DFT results

According to WC, Fe3Al (space group Fm-3m) has a net spin moment of 1.51 Bohr magnetons per atom. In the lab, it shows a saturation moment per atom of 1.3 μB.